First-principles data

At the ωB97M-V/C-PCM//B3LYP-D4 level, the aqueous cleavage of the Si-N bond of Si(NH2)3-N(SiH3)2 (a cluster model of silicon nitride) by water (helped by NH4⁺) (1 M etchant, 3 more waters treated explicitly, associative channel) (remark: this method missed its lab check) shows a Gibbs energy of the third intermediate relative to the separated reactants (adduct, 25 °C) of 17.9 kJ/mol, a Gibbs energy of the fourth transition state relative to the separated reactants (2 H transfers, 25 °C) of 30.4 kJ/mol, a Gibbs energy of the fourth intermediate relative to the separated reactants (adduct, 25 °C) of -46.3 kJ/mol, a Gibbs energy of the fifth intermediate relative to the separated reactants (adduct, 25 °C) of 36.5 kJ/mol, a Gibbs energy of the sixth transition state relative to the separated reactants (H transfer, 25 °C) of 39.3 kJ/mol and a Gibbs energy of the sixth intermediate relative to the separated reactants (adduct, 25 °C) of 24.7 kJ/mol.
At the DFT-PBEsol level, tetragonal (P42/nmc) HfO₂ doped with 6.25 at.% Si (cation basis) (εxx = εyy = 0% referred to the polar phase's (111) plane, this phase's own lowest-energy orientation, one SQS realization, Hf₃₀Si₂O₆₄) (remark: the same calculation in r2SCAN+rVV10 missed its lab check; the tetragonal cell is distorted, and is tetragonal only on average; linear only in small fields; functionals disagree widely) shows a mean static permittivity (at fixed strain) of 56.2, a static permittivity normal to the film (at fixed strain, with its fourfold axis at about 55° to the film's normal) of 56.4, a lowest principal static permittivity (at fixed strain) of 20.4, a middle principal static permittivity (at fixed strain) of 42.0 and a highest principal static permittivity (at fixed strain) of 106.2.
According to r2SCAN+rVV10, a Hf atom (in Cl3H2HfO3Ti; bonded to 3 O, and to 2 O of the surface) of the adsorbed product of the step Hf-O-H* + TiCl4 → Hf-O-TiCl3* + HCl (earlier: HfCl4 binds at O-H and loses Cl as HCl, then H2O replaces the grafted group's Cl with OH, releasing HCl (three times)) on SiO₂(101) (α-cristobalite, single SiOH: 4.9 nm⁻²) (adsorption density 0.61 nm⁻²) (remark: the product may have lower forms) has a shortest bond length Hf-O of 1.95 Å, a longest bond length Hf-O of 2.04 Å, a shortest bond length Hf-O (to the surface) of 1.92 Å, a longest bond length Hf-O (to the surface) of 2.26 Å and a height above the adsorbate-free surface's top heavy atom of 1.1 Å.
At the HSE06 ΔSCF on r2SCAN geometries level, a vacancy of Ti next to interstitial H in tetragonal SrTiO3 (space group I4/mcm) (charge -3, atom: O with 1 H at 0.98 Å, 1 Ti at 2.02 Å and 4 Sr at 2.56 to 2.85 Å, 1.0 Å from the defect) (remark: such values missed their lab check) shows a core-level O 1s binding-energy shift (relative to the same site in the perfect crystal) of 1.21 eV and a core-level O 1s binding-energy shift (relative to the mean over O's sites in the perfect crystal) of 1.20 eV.
According to B2GP-PLYP-D3(BJ)//ωB97X-D3(BJ), e + W(CO)₅ → CO + W(CO)₄+ + 2e (dissociative ionization, gas phase) (remark: not checked against measurements) has a thermochemical threshold energy at 0 K of 10.30 eV.
At the r2SCAN+rVV10 level, a 4-atom Sb cluster on TiN(111), with a full layer of NH in the places of the next N (lowest heaped or upright form) (remark: an idealized termination) shows a shortest Sb-Sb distance within the cluster of 2.82 Å, a shortest distance to a surface H atom of 2.97 Å, a net Bader charge on the cluster of 0.04 e, a net Hirshfeld spin moment on the cluster of 0.0 μB and an adhesion energy against the free cluster frozen in this shape (positive if bound) of 0.66 eV.
At the ωB97M-V//ωB97X-D3(BJ) level, gaseous CHF2CF2CH2F (name: 1,1,2,2,3-pentafluoropropane) shows an adiabatic ionization energy of 11.21 eV.
According to DFT-PBEsol, Sr and Ti co-doped wurtzite GaN (12.5% and 12.5% of cation sites, respectively) (0 GPa, Ga₃₆Sr₆Ti₆N₄₈ quasirandom supercell, single configuration) (remark: not checked against measurements) has a longitudinal sound speed along c at open circuit of 6.93 km/s.